First-principles data

orthorhombic ordered Ga0.5Al0.5N in Pmn21
functional: r²SCAN
remark: doubtful: it includes the strain energy of another functional's geometry
E_f: -1.1 eV per atom

trigonal NaSbSeTe in P3m1
functional: GGA-PBE
remark: doubtful: it relaxed to a cell whose proportions differ from the given one's by over 8%
E_f: -0.4 eV per atom

cubic Ge3N4 in I-43d
functional: rev-vdW-DF2
remark: doubtful: it includes the strain energy of another functional's geometry
E_f: -0.1 eV per atom
experiment: Ge3N4 (phase not stated): formation enthalpy = -15.1 kcal/mol (298 K)

MoV3S8 in C2/m
functional: LDA
E_f: -1.0 eV per atom

orthorhombic CaCoHg in Pmc21
functional: GGA-PBE
E_f: 0.0 eV per atom

rhombohedral LaYAl2O6 in R32
functional: SevenNet-l3i5+D3(BJ) (machine-learned potential)
E_f: -3.4 eV per atom

LiCuIBr in R3m
functional: PET-MAD-S 1.6 (machine-learned potential)
E_f: -1.0 eV per atom

HfSnO4 in P-4m2
functional: revPBE
remark: doubtful: it includes the strain energy of another functional's geometry
E_f: -2.3 eV per atom

rhombohedral Ti2Si3C5 in R3m
functional: r²SCAN
remark: doubtful: it includes the strain energy of another functional's geometry
E_f: -0.2 eV per atom

monoclinic VNbO4 in Pc
functional: GGA-PBE
E_f: -2.6 eV per atom

cubic Sn2ZrTiO6 in Fm-3m
functional: r²SCAN
E_f: -2.5 eV per atom

trigonal Cd2Sb2Te5 in P-3m1
functional: r2SCAN+rVV10
remark: doubtful: it includes the strain energy of another functional's geometry
E_f: -0.3 eV per atom

cubic Rb4VS4 in P-43m
functional: r²SCAN
remark: doubtful: it includes the strain energy of another functional's geometry
E_f: -1.3 eV per atom

rhombohedral Ca2AsI in R-3m
functional: GGA-PBEsol
E_f: -1.5 eV per atom

Au3Bi2 in P-3m1
functional: PET-OMAD-S (machine-learned potential)
remark: doubtful: it relaxed to a cell whose proportions differ from the given one's by over 8%
E_f: 0.0 eV per atom

tetragonal ordered Cd0.5Zn0.5Te in P-4m2
functional: GGA-PBEsol
E_f: -0.4 eV per atom

monoclinic GeSi2O6 in C2
functional: GGA-PBE
E_f: -2.4 eV per atom

monoclinic ScGaAl4N6 in Cm
functional: PET-OMat-S (machine-learned potential)
E_f: -1.3 eV per atom

rhombohedral ordered Hg0.2Zn0.8S in R3m
functional: GGA-PBEsol
E_f: -0.7 eV per atom

cubic Cs2AgTiF6 in Fm-3m
functional: GGA-PBEsol
E_f: -2.7 eV per atom

orthorhombic Ba2SrTi3O9 in Amm2
functional: GGA-PBEsol
E_f: -3.2 eV per atom

trigonal TaVC in P3m1
functional: GGA-PBEsol
E_f: -0.5 eV per atom

rhombohedral LiICl2 in R-3m
functional: GGA-PBE
E_f: -0.9 eV per atom

cubic perovskite NaSbO3
functional: LDA
E_f: -1.7 eV per atom